DFT results

Rb2CuNiO4 [Fdd2]
functional: r2SCAN+U
enthalpy of formation: -1.12 eV per atom

rhombohedral Mg₄Pd₃As [R3̄m]
functional: r2SCAN meta-GGA
enthalpy of formation: -0.61 eV per atom

cubic SrMg₂₂Ga₆ [Fm3̄m]
functional: r2SCAN meta-GGA
enthalpy of formation: -0.09 eV per atom

orthorhombic La₃Mg₄Ni₄ [Immm]
functional: r2SCAN meta-GGA
enthalpy of formation: -0.17 eV per atom

InSb3Te6 [P21/m]
functional: r2SCAN+rVV10
enthalpy of formation: -0.13 eV per atom

Sn2IF3 [C2221]
functional: r2SCAN meta-GGA
enthalpy of formation: -1.95 eV per atom

hexagonal RbAmTe₂ [P6₃/mmc]
functional: r2SCAN+rVV10
enthalpy of formation: -1.42 eV per atom

hexagonal Hf₄ZnC₃ [P6₃/mmc]
functional: r2SCAN meta-GGA
enthalpy of formation: -0.87 eV per atom

monoclinic K₂YNpSe₄ [P2/m]
functional: r2SCAN+rVV10
enthalpy of formation: -1.93 eV per atom

tetragonal BaNiN [P4₂/mmc]
functional: r2SCAN meta-GGA
enthalpy of formation: -0.52 eV per atom

rhombohedral Y₈CAs₃S₃ [R3̄m]
functional: r2SCAN meta-GGA
enthalpy of formation: -1.72 eV per atom

tetragonal Pd₃Pt₁₂Cu [P4/mmm]
functional: r2SCAN meta-GGA
enthalpy of formation: -0.06 eV per atom

monoclinic Ta₂Nb₄C₃P₃ [C2/c]
functional: r2SCAN meta-GGA
enthalpy of formation: -0.88 eV per atom

orthorhombic Cs₂TeBr [Cmcm]
functional: r2SCAN+rVV10
enthalpy of formation: -1.45 eV per atom

orthorhombic Ba₃Mg₃Sn₈ [Immm]
functional: r2SCAN meta-GGA
enthalpy of formation: -0.42 eV per atom

monoclinic CuAu₈Ge₂ [C2/m]
functional: r2SCAN meta-GGA
enthalpy of formation: 0.09 eV per atom

rhombohedral Ba₈Au₃ [R3̄]
functional: r2SCAN meta-GGA
enthalpy of formation: -0.43 eV per atom

orthorhombic MnPd₇ [Cmmm]
functional: r2SCAN meta-GGA
enthalpy of formation: -0.19 eV per atom

tetragonal Sr₂AgAu₃Sn₄ [P4̄m2]
functional: r2SCAN meta-GGA
enthalpy of formation: -0.54 eV per atom

C24H22N8O8Zn [P-1]
functional: r2SCAN+rVV10
enthalpy of formation: -0.21 eV per atom

rhombohedral CaSc₂Au₄In [R3̄m]
functional: r2SCAN meta-GGA
enthalpy of formation: -0.73 eV per atom

K2CrWN4 [P1]
functional: r2SCAN meta-GGA
enthalpy of formation: -0.63 eV per atom

trigonal Ba₃BiTe₂O₉ [P3̄m1]
functional: r2SCAN meta-GGA
enthalpy of formation: -1.97 eV per atom

MgZrPdAu [F-43m]
functional: r2SCAN meta-GGA
enthalpy of formation: -0.66 eV per atom